With HSE06 hybrid DFT, we obtain for Ga incorporated on the Si sublattice in silicon diphosphate [No. 14] (substituted fraction x = 1/4) (remark: doubtful: it includes the strain energy of another functional's geometry) a substitution energy E_sub of 5.1 eV. Calculations on Ge substituting for C (next to 6 Hf) in Hf2Nb2WC5 [R3m] (1 in 20) with GGA-PBEsol yield a substitution energy E_sub of 3.9 eV. With r2SCAN meta-GGA, we obtain for Cl incorporated on the O sublattice (site 3 of 3) in LaO₂ [No. 2] (substituted fraction x = 1/18) a substitution energy E_sub of -0.9 eV. With OFR2, we obtain for Ir incorporated on the Cu sublattice in roquesite (copper indium disulfide) (substituted fraction x = 1/8) (remark: doubtful: it includes the strain energy of another functional's geometry) a substitution energy E_sub of 2.8 eV. With r2SCAN meta-GGA, we obtain for Sb incorporated on the S sublattice (site 2 of 3) in Cd₃Mg₂S₃Te₂ [No. 8] (substituted fraction x = 1/9) a substitution energy E_sub of 2.4 eV. Calculations on Co incorporated on the Pd sublattice (next to 3 Ag, 6 Pd and 5 Sc) in AgPd₄Sc₃ [No. 166] (substituted fraction x = 1/16) with PET-OMat-S (machine-learned potential) yield a substitution energy E_sub of 1.3 eV. Calculations on Pt substituting for Si in Mg2SiO4 [Fd-3m] (1 in 8) with GGA-PBEsol yield a substitution energy E_sub of 10.9 eV. With AM05, we obtain for Y substituting for Ca in Sr4CaO5 [I4/m] (1 in 4) (remark: doubtful: it includes the strain energy of another functional's geometry) a substitution energy E_sub of 0.0 eV. With r²SCAN+D4, we obtain for Hg incorporated on the In sublattice in indium gallium zinc oxide [No. 160] (substituted fraction x = 1/4) (remark: doubtful: it includes the strain energy of another functional's geometry) a substitution energy E_sub of 5.1 eV. With HSE06 hybrid DFT, we obtain for Tc substituting for Mn in a sheet of Mn2NiO8 (1 in 6) a substitution energy E_sub of -3.6 eV. With HSE06 hybrid DFT, we obtain for K incorporated on the Cs sublattice in MoCs₂F₆ [No. 164] (substituted fraction x = 1/6) (remark: doubtful: the cells may differ in a second way, such as a distortion that only some of them made, so their differences needn't come from the stated change) a substitution energy E_sub of 0.1 eV. With HSE06 hybrid DFT, we obtain for Sn incorporated on the Hg sublattice in cinnabar-type mercury(II) selenide (substituted fraction x = 1/12) (remark: doubtful: it includes the strain energy of another functional's geometry) a substitution energy E_sub of 0.3 eV.